Simulation summary

Calculations on the reaction Ba* + 2 F* + Sn(acac)2(g) → Ba vacancy + BaF(acac)(g) + SnF(acac)(g) at a top Ba atom (originally bonded to 7 F) on BaF2(111) (1.48 nm² cell) with r2SCAN+rVV10 (remark: this method missed its lab check on which materials etch) yield an overall energy of reaction per atom etched of 5.50 eV.
With HSE06 on r2SCAN geometries, we obtain for an O atom (bonded to 3 In and 1 Zn; 3.40 Å from the defect) at an O vacancy holding one H (charge -1; as H on metal; the missing O was bonded to 2 In and 2 Zn; nearest metals Ga at 1.6 Å, In at 1.6 Å, Zn at 2.1 Å, Ga at 3.2 Å and Zn at 3.4 Å) in a-In–Ga–Zn–O with cation ratio In:Ga:Zn = 3:1:1 (remark: such values missed their lab check; a learned potential made the glass; it may ionize in a larger cell; metals trap two of the electrons, and in HSE06 such forms are almost never as stable as charge +1) an oxygen-17 quadrupolar coupling C_Q of -1.89 MHz.